Ga dangling bond with N_3 back-bonding and an added Br, near the SiO₂/GaN interface on the polar faces, 0.7 Å into the GaN from interface 1, the Ga face, (0001), of GaN against SiO2 / TASK (remark: one site in one model; shallow levels aren't counted; a lower structure may be missing; the passivant doesn't stay bonded at the defect; the defect moves or rebonds away from this site) / stable charge with the Fermi level at the VBM of GaN: 0.00 e / stable charge with the Fermi level at the CBM of GaN: -1 e